Calculations on a W vacancy near the interface of amorphous HfO2 on monolayer WS2 (3.1 Å into the monolayer WS2 from interface 2, at a site bonded to 6 S) with HSE06+D3(BJ) (remark: one site in one model; includes a wider rearrangement of the stack; not converged with the cell's size; this method missed its lab check) yield a trap level E<sub>t</sub>(+3/+2) measured from E<sub>V</sub> of the WS<sub>2</sub> monolayer of 0.35 eV, a (+3/+2) defect level below E<sub>C</sub> of 1L WS<sub>2</sub> of 1.71 eV, an E<sub>t</sub> − E<sub>v</sub> (+3/+2), a-HfO<sub>2</sub> of 1.71 eV and a thermodynamic transition level (+3/+2), energy below the conduction band minimum of amorphous HfO<sub>2</sub> of 3.85 eV.

Calculations on the addition reaction WOF<sub>4</sub> + N<sub>2</sub>H<sub>4</sub> → W(NH<sub>2</sub>NH)(OH)F<sub>4</sub> in the gas phase with CCSD(T)//ωB97X-D3(BJ) (remark: not checked against measurements) yield a Δ<sub>r</sub>H(298 K) of -22.9 kJ mol⁻¹.

Calculations on gaseous Cr(OAc)3 (name: tris(acetato)chromium) with r2SCAN-D4//ωB97X-D3(BJ) (remark: not checked against measurements) yield a vertical ionisation energy (VIE) of 8.88 eV, an adiabatic ionisation energy of 8.25 eV, an EA (adiabatic) of 0.91 eV and a VDE of the anion of 2.74 eV.

With r2SCAN meta-GGA, we obtain for an O atom (bonded to 2 Ga and 2 Zn; to 2 Ga and 1 Zn without the defect; 3.67 Å from the defect) at interstitial H (charge -1; as H on metal; nearest metals Ga at 1.7 Å, Zn at 1.7 Å, Ga at 2.6 Å, Zn at 2.9 Å and Zn at 3.3 Å) in amorphous Ga-Zn mixed oxide with a molar Ga-to-Zn ratio of 1:2 (remark: not checked against measurements; a learned potential made the glass; usually not the lowest form at this charge; without the cell's charged background, about 0.2 eV higher per unit of positive charge; with the core hole its sign may differ) an initial-state O 1s core-level shift (CLS) from the mean O binding energy in the defect-free film of 0.33 eV and an O 1s binding energy shift without final-state effects, relative to the same atom in the absence of the defect of 0.33 eV.

Calculations on Nb_4 on α-cristobalite SiO<sub>2</sub>(101) with 4.9 F/nm² (lowest-energy isomer identified, without surface reaction) with DFT (PBEsol) (remark: the same calculation in r2SCAN+rVV10 missed its lab check; rests on an intact structure that is metastable against reacting with the surface) yield an energy gain per atom on clustering of isolated adatoms (positive if clustering is favourable) of 4.03 eV, an energy required to detach a single atom from the cluster onto the bare surface as an isolated adatom of 5.23 eV, an E<sub>form</sub> per atom (vs. bulk metal) of 3.26 eV and an energy required to break up into separate 2- and 2-atom clusters on the surface of 4.93 eV.

With DFT-LDA, we obtain for the antipolar Pbca phase of ZrO<sub>2</sub> with Zn substituted on 3.12% of the cation sites and 1.56% of the O sites vacant for charge compensation (polar-phase (111) in-plane lattice, ε<sub>∥</sub> = -2%, this phase in its lowest-energy epitaxial orientation, single quasirandom Zr<sub>31</sub>ZnO<sub>63</sub> supercell) (remark: not checked against measurements) a relative energy with respect to the ferroelectric Pca2_1 film of -16.5 meV per formula unit.

With DD-r2SCAN, we obtain for C<sub>N</sub>-C<sub>Si</sub> in beta-Si<sub>3</sub>N<sub>4</sub> in P6<sub>3</sub>/m, No. 176 (global-minimum configuration found for each charge state) (remark: not checked against measurements) an Ω<sub>rel</sub> at q = 0 of -7.2 Å3.

Calculations on C_i point defect near the interface of a-HfO<sub>2</sub> on a-InGaZn<sub>4</sub>O<sub>7</sub> (1.7 Å into the amorphous InGaZn4O7 from interface 2, bonded to 3 O at charge +4, bonded to 2 O + 1 Zn at charge +2, Fermi level at the VBM of amorphous InGaZn4O7, against graphite) with HSE06 hybrid DFT (remark: one site in one model; not converged with the cell's size; not checked against measurements) yield a formation energy of the +4 charge state of -9.89 eV.

With DD-PBE0 on HSE06 geometries, we obtain for N<sub>O</sub>-Ti<sub>Zr</sub> in monoclinic ZrO<sub>2</sub> (charge +2, spin 1/2, on the O site with 3 Zr at a mean 2.09 Å, about C1 symmetry, nucleus: Zr with 7 O at 2.02 to 2.29 Å, 3.07 Å from the atom with the most spin) (remark: hardly checked against measurements for such a metal; the isotropic part lacks core polarization) an axial hyperfine parameter b of ⁹¹Zr (defined by A∥ = a + 2b) of -3.22 MHz.

Calculations on a surface O atom (bonded to H and 2 La; accepting an H bond from O; 0.2 Å above the adsorbate-free surface's top heavy atom) beside intact adsorbed MeOH on hydroxylated hexagonal La<sub>2</sub>O<sub>3</sub>(0001) surface at a coverage of 10.0 OH nm⁻² (coverage = 0.83/nm2) with r2SCAN ΔSCF on r2SCAN+rVV10 geometries (remark: its lab check passed, but had no case like this; one of several forms of this termination; the surface is metastable, as it has a lower form; a bond of the surface opens; a little less sure, as it converged slowly) yield an O 1s binding energy (referenced to the vacuum level of the adsorbate-free surface, calibrated to one measured line) of 534.89 eV.

With DD-RSH-CAM, we obtain for Se on As's site in Ga7AlAs8 in F-43m (an ordered alloy, on the 16e site with 1 Al + 3 Ga neighbours at a mean 2.45 Å) (remark: a further charge may be stable; this method missed its lab check) a q<sub>max</sub> (stable charge states) of 1 e and a lowest stable defect charge state of 0.00 e.

With rev-vdW-DF2, we obtain for the reaction Cu(C2H4)* → Cu* + C2H4* on Al/Cu-terminated θ-CuAl2(101) (remark: this method puts whole depositions too far uphill) a reaction energy at infinite separation of the adsorbed species of 0.06 eV.

With HSE06 hybrid DFT, we obtain for S<sub>O</sub>-W<sub>Hf</sub> in baddeleyite-type HfO<sub>2</sub> (global-minimum configuration found for each charge state) (remark: not checked against measurements) a min eig(P<sub>ij</sub>), elastic dipole tensor, q = +2, E<sub>F</sub> − E<sub>VBM</sub> = 0 (positive for expansion) of -6.3 eV, an intermediate principal double-force moment of the defect (elastic dipole, positive = expansive), charge +2, Fermi level at the top of the valence band of 0.6 eV and a largest principal value of the elastic dipole tensor in charge state +2 with the Fermi level at the VBM (positive for lattice expansion) of 15.5 eV.

Calculations on HCO adsorbed on Rh(111) precovered with 9.9 F per nm² (1.01 nm² cell) with RPBE//rev-vdW-DF2 (remark: the same calculation in rev-vdW-DF2 missed its lab check on clean surfaces; an adsorbed state may be short-lived) yield a change in E<sub>ads</sub> with respect to the pristine surface (positive = less strongly bound) of 0.46 eV.

With HSE06 hybrid DFT, we obtain for the Ru<sub>Ti</sub> defect in rutile (TiO<sub>2</sub>) (charge +1, spin 3/2, about D2h symmetry, nucleus: Ti with 6 O at 1.90 to 2.00 Å, 3.01 Å from the atom with the most spin, mean of 2 alike) (remark: hardly checked against measurements for such a metal) a ⁴⁷Ti Fermi contact term a<sub>iso</sub> of -3.50 MHz and an A<sub>dip</sub>(⁴⁷Ti) (A∥ = A<sub>iso</sub> + 2A_dip) of -0.45 MHz.

Calculations on interstitial N in a stack of amorphous HfO2 and amorphous SiO2 between TiN(001) electrodes with 1.7 more O per nm² (in the electrode's outer plane at interface 2 (with the amorphous SiO2), 8.6×10¹³ per cm²) with r2SCAN meta-GGA (remark: one site in one model; not checked against measurements) yield a defect formation energy at the electrode Fermi level, referenced to N<sub>2</sub> molecules of 1.36 eV.

Calculations on cyclo[CH(SiI2)CHCHCHCH] adsorbed on Mo/Si-terminated tetragonal MoSi2(110) with rev-vdW-DF2 (remark: some starts fell apart, so it may be short-lived) yield a Si–C bond length in the adsorbate of 1.94 angstrom and a max. C-C bond length (adsorbate) of 1.55 angstrom.

Calculations on the C<sub>S</sub> defect in rocksalt PbS with HSE06 hybrid DFT (remark: spin-orbit coupling matters here, and is left out; a charge may not be stable; this method missed its lab check) yield a (4+/3+) charge transition level above the VBM of 0.08 eV, a (4+/3+) charge transition level below the CBM of 0.72 eV, a (3+/2-) charge transition level above the VBM of 0.19 eV and a (3+/2-) charge transition level below the CBM of 0.61 eV.

Calculations on grain-boundary Mg in fcc Cu (Σ13 symmetric tilt, plane (510), axis [001]) (boundary loaded with 1.02 solute atoms per nm²) with RPBE (remark: the same calculation in r2SCAN missed its lab check) yield a ΔE<sub>seg</sub> of the lowest-energy segregation site vs. the most stable bulk Cu site (negative = favourable) of -0.88 eV.

Calculations on Al on Si's site next to Te on Si's site in diamond cubic Si in Fd-3m (charge 0, spin 1/2, about C3v symmetry, nucleus: Si with 4 Si at 2.35 to 2.36 Å, 3.64 Å from the atom with the most spin, mean of 6 alike) with PBEsol on HSE06 geometries (remark: the cell is far too small for this state; the isotropic part lacks core polarization) yield a ²⁹Si Fermi contact term of -8.80 MHz and an A<sub>dip</sub>(²⁹Si) (A∥ = A<sub>iso</sub> + 2A_dip) of -0.38 MHz.

With r2SCAN with a full core hole, we obtain for an O atom (of a hydroxyl; neighbours Zn at 2.06 Å (which has 4 O), Zn at 2.14 Å (5 O), Ga at 2.15 Å (5 O); H at 0.970 Å; 0.97 Å from the defect) at interstitial H (charge +1; as a hydroxyl; nearest metals Zn at 2.5 Å, Zn at 2.5 Å, Ga at 2.7 Å, Zn at 2.9 Å and Zn at 3.3 Å) in amorphous Ga-Zn oxide (Ga:Zn = 1:5) (remark: such values missed their lab check; a learned potential made the glass) an O K-edge absorption onset shift relative to the same atom without the defect of 1.04 eV and an O K-edge XAS spectral centroid relative to that of the same atom in the absence of the defect of 0.53 eV.

With LAK on r2SCAN geometries, we obtain for an O atom (bonded to 3 In and 1 Zn; 2.95 Å from the defect) at an O vacancy with one H 2.0 Å away (charge -1; as H on metal; the missing O was bonded to 3 In and 1 Zn; the metals nearest to the vacant site are Zn at 1.5 Å, In at 2.0 Å, In at 2.3 Å, In at 2.8 Å and In at 3.0 Å) in amorphous In-Zn mixed oxide with a molar In-to-Zn ratio of 1:1 (remark: such values missed their lab check; a learned potential made the glass; it may ionize in a larger cell; metals trap two of the electrons, and in HSE06 such forms are almost never as stable as charge +1) a ¹⁷O NMR quadrupolar coupling parameter C_Q of -1.01 MHz.

Calculations on the reaction Ni(CH2CHCH2)* + O* → Ni(CH2CHCH)* + OH* on Ni(111) with optB88-vdW//rev-vdW-DF2 (remark: this method puts whole depositions too far uphill) yield a reaction energy at infinite separation of the adsorbed species of 0.32 eV.

With r2SCAN meta-GGA, we obtain for an O atom (bonded to 1 In and 2 Ga; 3.77 Å from the defect) at interstitial H (charge +1; as a hydroxyl; nearest metals Ga at 2.4 Å, Ga at 2.5 Å, Ga at 2.9 Å, Ga at 2.9 Å and In at 3.4 Å) in amorphous In-Ga-Zn oxide (In:Ga:Zn = 2:3:1) (remark: such values missed their lab check; a learned potential made the glass) a ¹⁷O NMR quadrupolar coupling parameter C_Q of 5.75 MHz and an asymmetry parameter η of the electric field gradient tensor of 0.60.

With r2SCAN meta-GGA, we obtain for an In atom (bonded to 5 O; 3.42 Å from the defect) at interstitial H (charge -1; as a hydroxyl; nearest metals Ga at 2.2 Å, In at 2.6 Å, Ga at 2.8 Å, Ga at 2.8 Å and Ga at 3.1 Å) in amorphous In-Ga mixed oxide with a molar In-to-Ga ratio of 1:5 (remark: not checked against measurements; a learned potential made the glass; metals trap two of the electrons, and in HSE06 such forms are almost never as stable as charge +1; includes a lasting rearrangement of the glass; without the cell's charged background, about 0.2 eV higher per unit of positive charge; with the core hole its sign may differ) an initial-state In 1s core-level shift (CLS) from the mean In binding energy in the defect-free film of 0.20 eV and an In 1s binding energy shift without final-state effects, relative to the same atom in the absence of the defect of 0.60 eV.

Calculations on TaCl<sub>5</sub> adsorbate on the (010) face of fluorinated β-Ga<sub>2</sub>O<sub>3</sub>, 2.9 terminal F/nm² and 8.7 bridging F/nm² (adsorbed without dissociation, 0.73/nm²) with RPBE-D3//r2SCAN+rVV10 (remark: not checked against measurements; the surface is metastable, as it has a lower form) yield a ΔE<sub>ads</sub> (negative means binding) of -1.38 eV.

With r2SCAN meta-GGA, we obtain for an O atom (bonded to 3 Ga; 2.20 Å from the defect) at interstitial H (charge +1; as a hydroxyl; nearest metals Ga at 2.3 Å, Ga at 2.8 Å, Ga at 2.9 Å, Zn at 2.9 Å and Ga at 3.1 Å) in amorphous Ga-Zn mixed oxide with a molar Ga-to-Zn ratio of 5:1 (remark: not checked against measurements; a learned potential made the glass; without the cell's charged background, about 0.2 eV higher per unit of positive charge; with the core hole its sign may differ) an initial-state O 1s core-level shift (CLS) from the mean O binding energy in the defect-free film of 0.21 eV and an O 1s binding energy shift without final-state effects, relative to the same atom in the absence of the defect of 0.05 eV.

Calculations on the PtS<sub>2</sub> monolayer supported on a polar α-In<sub>2</sub>Se<sub>3</sub>-like Ga<sub>2</sub>Te<sub>3</sub> monolayer (2×2/√3×√3 interface, twist θ = 30°, polar sheet strained to commensurability, its P toward PtS<sub>2</sub>, contact on its CN = 4 side) with optB86b-vdW (remark: not checked against measurements; rough, as the gap is nearly or fully closed) yield an E<sub>VBM</sub> − E<sub>vac</sub> (top side) of -4.793 eV and an E<sub>C</sub> − E<sub>vac</sub>,top of -4.774 eV.

Calculations on F<sub>O</sub>-F<sub>O</sub> in sapphire (Al<sub>2</sub>O<sub>3</sub>) (charge +1, spin 1/2, about C2 symmetry, nucleus: F with 2 Al at 1.80 to 1.86 Å, part of the defect, 2.38 Å from the atom with the most spin, mean of 2 alike) with HSE06 hybrid DFT (remark: this charge is never the stable one; in a test radical the isotropic part was over 25% off the all-electron value) yield an isotropic ¹⁹F hyperfine coupling constant of 1416 MHz and an axial component b of the fluorine-19 hyperfine interaction (A∥ = a<sub>iso</sub> + 2b) of 104 MHz.

Calculations on the etch step (*Ge)2(*GeH)Ge(SH) + H2O(g) + H2O(g) → (*Ge)(*GeH)Ge(OH)(SH) + *GeH + H2O(g) (H2O breaking the Ge-Ge back bond, with a second H2O as the proton's relay) on Ge(100)-(2×1), with one SH and one H on each dimer, and every SH on the same side of the row (at a site where one Ge atom starts bonded to S at 2.26, Ge at 2.45, Ge at 2.46, Ge at 2.50 Å, 1.28 nm² cell) with r2SCAN+rVV10 yield a lower bound on ν‡, the imaginary frequency at the saddle point of 917 1/cm.

Calculations on an O atom (bonded to 1 Ga and 2 Zn; 3.40 Å from the defect) at interstitial H (charge +1; as a hydroxyl; nearest metals Zn at 2.4 Å, Zn at 2.5 Å, Zn at 2.5 Å, Zn at 2.7 Å and In at 3.2 Å) in non-crystalline In–Ga–Zn oxide with [In]:[Ga]:[Zn] = 1:1:4 with r2SCAN meta-GGA (remark: not checked against measurements; a learned potential made the glass; without the cell's charged background, about 0.2 eV higher per unit of positive charge; with the core hole its sign may differ) yield an initial-state O 1s core-level shift (CLS) from the mean O binding energy in the defect-free film of 0.09 eV and an O 1s binding energy shift without final-state effects, relative to the same atom in the absence of the defect of 0.04 eV.

With r2SCAN+rVV10, we obtain for perovskite KTaO3 with 2 Nb for Ta in 8 formula units (one quasi-random cell, stress-free) (remark: not checked against measurements) an energy with respect to 0.75 KTaO<sub>3</sub> + 0.25 KNbO<sub>3</sub> in their perovskite phases of 5.9 meV per formula unit.